Computed values

- ordered Cd₀.₅Zn₀.₅Te (space group P4̄m2), -1.2% biaxial strain in the (110) plane: PBE+D3(BJ) harmonic mean of the directional hole effective masses 0.166 m0, E_strain 1.435 meV/atom, average in-plane stress (tensile positive) -0.601 GPa
- HfNb₃O₈ (space group Immm): r2SCAN meta-GGA volume 12.0 A^3/atom
- ordered W₀.₅Mo₀.₅N (space group P3m1), +2% biaxial strain in the (10-10) plane: revPBE density of states within about 0.2 eV of the Fermi energy 0.706 states/eV per atom, E_strain 13.09 meV/atom, average in-plane stress (tensile positive) 8.576 GPa
- BaMgAsCl (space group P4/nmm): MACE-MPA-0 (machine-learned potential) (remark: without LO-TO splitting) highest phonon wavenumber at q = 0 (without LO–TO splitting) 303 cm-1
- Ru2CoNiSi8 (space group P2/m): PET-OMat-S (machine-learned potential) volume 14.2 A^3/atom
- Ni₂AuSn (space group Cmcm), +2.4% biaxial strain in the (001) plane: PET-MAD-S 1.6 (machine-learned potential) volume 14.8 A^3/atom
- manganese disulphide (space group Pa3̄): AM05 net magnetic moment μ 0.34 μB per atom
- CsCdClI2 (space group Pmmm), +0.5% biaxial strain in the (010) plane: DFT-LDA me* 0.23 m0
- LiCaCuAl (space group F-43m): SevenNet-l3i5 (machine-learned potential) min. optical phonon freq. at Γ (imag. as negative) 116.6 cm-1
- LuFeCrO₄ (space group R3m): DFT (PBE) formation energy per atom -2.20 eV/atom
- magnesium titanium trioxide (space group C2/m), +1% biaxial strain in the (001) plane: DFT (PBE) calculated E_gap 2.72 eV [measured: unstrained MgTiO3 (R-3): band gap = 3.7 eV (298 K)]
- PtPd₂NiSi₂ (space group P4̄m2), -1.5% biaxial strain in the (100) plane: PET-OMat-S (machine-learned potential) volume 14.8 A^3/atom